We ran DFT (PBEsol) on MnCuFe3Al3 (Imm2) and found that its net magnetic moment μ is 0.48 μ_B/atom.

When strontium platinum arsenide (SrPtAs) (P-6m2) is calculated with r²SCAN+SOC, the DOS within ~0.2 eV of EF is 0.508 states/eV per atom and the mean carrier speed at the Fermi energy is 5.668 10⁵ m/s.